Computed values

Within PBEsol, Al substituting for Si (next to 1 Ge, 4 Si and 5 W) in WGeSi (space group P4mm) (1 in 16) is found to have a density of states within about 0.4 eV of the Fermi energy of 0.213 states/eV per atom.

An Al atom occupying a Zn lattice site in B2 ZnY (space group Pm3̄m) (1 in 16) was studied in PBEsol, where its substitution energy E_sub equals -0.22 eV.

Within HISS+SOC, CdTlAsBr₆ (space group P312) is found to have a theoretical band gap of 3.24 eV.

When ZrO2 (amorphous) is measured, the mean surface energy is 0.7 J/m² (surface enthalpy, derived from experimental data). Within PBEsol, the (110) surface of ZrO2 (space group Pca21) (3.6 Å film) is found to have a surface energy of 1.10 J m⁻².

Within TM, a Ge atom occupying a Si lattice site in Co₂YSi₂ (space group I4/mmm) (10% Ge) is found to have a density of states within about 0.4 eV of the Fermi energy of 0.580 states/eV per atom.

SnNi₂BaSb (space group P4/nmm) was studied in HSE06, where its theoretical band gap equals 0.00 eV.

Within N12, AgYS₂ (space group P2/m) is found to have a theoretical smallest direct gap of 2.068 eV.

an AgCo₂(101̄1) slab (space group P3̄m1) (4.5 Å film) was studied in r2SCAN, where its density of states within about 0.2 eV of the Fermi energy equals 0.663 states/eV per atom, its spin polarisation of the electronic states near the Fermi level equals -60.58 % and its maximum local spin moment equals 2.071 μB.